DFT results

DFT (PBEsol) gives cubic GeSnO3 (space group Pm-3m) a density of 6.145 g/cm³, a mean distance to the nearest neighbour of 2.173 Å, a lattice constant a of 4.014 Å and a mean distance from the Ge site to its 12 nearest neighbours of 2.838 Å.
PET-OMat-S (machine-learned potential) predicts that trigonal ZrVCSn (space group P3m1) (remark: without LO-TO splitting) has a top optical phonon of 704 cm⁻¹.